Simulation summary

[r2SCAN] β-CrPO4 in Cmcm, -1.5% biaxial strain in the (001) plane (remark: not the ground state): hole mass (harmonic mean over directions) = 2.306 m_e, largest spin moment on one atom = 2.862 μB, energy relative to the unstrained cell = 5.037 meV/atom, mean in-plane stress, positive in tension = -4.876 GPa; vs lab value: unstrained CrPO4 (β, CrVO4 type, Cmcm): ordered moment = 2.5 μB (for Cr, neutron diffraction)
[PBE] Ba2O6PbZr in P4/mmm (remark: doubtful: the gap is so narrow that the bands may be inverted): hole mass (harmonic mean over directions) = 1.481 m_e
[rSCAN] In2O7Sn2 in C2/m, external pressure of 6 GPa: hole mass (harmonic mean over directions) = 2.211 m_e
[LDA] ordered SnS0.5Se1.5 in P-3m1, -1% equibiaxial strain in (0001): hole mass (harmonic mean over directions) = 0.502 m_e